Computed values

K3AsS4 in I-42m / TASK (remark: doubtful) / hole conductivity effective mass (directional harmonic mean) 7.324 m_e
Cd1 Pb4 Se2 Te3 in R3m, cell parameters taken from Hg4CdSe2Te3 / r2SCAN / hole conductivity effective mass (directional harmonic mean) 0.604 m_e
Mg2 Pb5 S5 Se2 in Cm / PBEsol / hole conductivity effective mass (directional harmonic mean) 0.255 m_e / median optical transition energy E_med 3.224 eV
3C-carborundum in F-43m / PBEsol / hole conductivity effective mass (directional harmonic mean) 0.492 m_e [experiment: hole mass 0.45 m_e (3C)]
Ba1 O8 Se2 Tl2 in R-3m, +5.4% [0001]/[11-20] shear strain / HSE06 (remark: doubtful) / hole conductivity effective mass (directional harmonic mean) 2.346 m_e
tetragonal perovskite strontium zirconium trioxide, P = 12 GPa / LDA (remark: doubtful) / hole conductivity effective mass (directional harmonic mean) 0.804 m_e
C2 N2 O6 Se2 in C2/c, cell parameters taken from C2N2O6S2 / LDA (remark: doubtful) / hole conductivity effective mass (directional harmonic mean) 3.458 m_e
Cs2 I6 Li1 Y1 in Fm-3m / TASK (remark: doubtful) / hole conductivity effective mass (directional harmonic mean) 1.045 m_e
C5H10CdN4O4S2 in P2_12_12_1, P = 2 GPa / rVV10 (remark: doubtful: two programs disagree under rVV10) / hole conductivity effective mass (directional harmonic mean) 6.388 m_e
C16H11ClO in P1, (001) in-plane biaxial strain of +0.5% / rVV10 / hole conductivity effective mass (directional harmonic mean) 2.622 m_e / E(ε) − E(0) 0.041 meV atom⁻¹ / average in-plane normal stress (+ tensile, − compressive) 0.094 GPa
Bi1 Ge1 I6 Tl1 in P312 / PBEsol / hole conductivity effective mass (directional harmonic mean) 0.398 m_e / Voigt–Reuss–Hill shear modulus 5.02 GPa / aggregate Young's modulus Y (VRH) 13.55 GPa / C11 25.88 GPa / C12 14.92 GPa
zirconium(IV) molybdate (ZrMo2O8) in P-3m1, uniaxial [1-100] strain of +2% / rev-vdW-DF2 (remark: doubtful) / hole conductivity effective mass (directional harmonic mean) 2.885 m_e
Cd5 Mg2 Se2 Te5 in R3m / PBEsol / hole conductivity effective mass (directional harmonic mean) 0.239 m_e
Hf1 K2 Li2 Te4 in C2/m / SCAN (remark: doubtful) / hole conductivity effective mass (directional harmonic mean) 0.408 m_e
magnesium metagermanate (MgGeO3) in P2_1/m, uniaxial [010] strain of +1.5% / rev-vdW-DF2 / hole conductivity effective mass (directional harmonic mean) 3.705 m_e / E(ε) − E(0) 2.094 meV atom⁻¹ / stress along the uniaxial loading direction (positive for tension) 3.918 GPa
In1 Li2 S1 Sc1 Se3 in P1 / r2SCAN / hole conductivity effective mass (directional harmonic mean) 1.169 m_e